* ordered Ba3Al1.5In0.5O6 (space group Amm2, No. 38): DFT-HSE06 (remark: doubtful: it includes the strain energy of another functional's geometry) energy of mixing from Ba3In2O6 and Ba3Al2O6 in the I4/mmm structure 4.473 meV/atom